According to r2SCAN with HSE06's shift, melt-quenched amorphous (Ta₂O₅)₀.₄₄₉(TiO₂)₀.₅₅₁ (remark: a learned potential made the glass) has a calculated Tauc gap of 4.23 eV and a refractive index at 633 nm of 2.213.
At the r2SCAN+rVV10 level, melt-quenched amorphous (Ta₂O₅)₀.₄₇₇(GeO₂)₀.₄₃₈(Bi₂O₃)₀.₀₈₆ (remark: a learned potential made the glass) shows a density of 6.920 g/cm³, a Young's modulus of 82.8 GPa, a mean coordination of the cations of 5.33, a mean bond length of 1.967 Å and a formation energy of -2.55 eV/atom.
At the DFT-r2SCAN level, amorphous As46Sb24Te25Se5 (remark: a learned potential made the glass) shows a static dielectric constant of 29.8.
According to DFT-r2SCAN, amorphous Si64Mg36 oxide (remark: a learned potential made the glass) has a static dielectric constant of 5.93.